crystal, space group, system, method, result
C28H16S2, P2_1/c, at 6 GPa, r²SCAN+D3(BJ), d_max from S to its first coordination shell 1.731 angstrom; ΔV/V -18.60 %
ordered Cs2Tl2Te2Se0.5S0.5, P-1, -, r²SCAN, d_max from S to its first coordination shell 2.644 angstrom
C3S8, P-1, at 2 GPa, r²SCAN+D3(BJ), d_max from S to its first coordination shell 2.067 angstrom; ΔV/V -10.23 %
Cd2Mn2SSe3, P1, -1.2% uniaxial strain along [001], r²SCAN, d_max from S to its first coordination shell 2.557 angstrom; average strain perpendicular to the loading direction 0.431 %
Cs2SiS3, C2/m, +2% uniaxial strain along [100], HSE06, d_max from S to its first coordination shell 2.197 angstrom; average strain perpendicular to the loading direction -0.416 %
C10H20N6NiO8S2, P-1, at 1 GPa, rVV10, d_max from S to its first coordination shell 1.732 angstrom; ΔV/V -3.961 %
C4N5S3, P-1, +2% biaxial strain in the (100) plane, r²SCAN+D3(BJ), d_max from S to its first coordination shell 1.726 angstrom; relative change in the (100) interplanar spacing -1.666 %
Ag5SbS4, C2/m, +1% uniaxial strain along [100], r²SCAN, d_max from S to its first coordination shell 2.927 angstrom; average strain perpendicular to the loading direction -0.409 %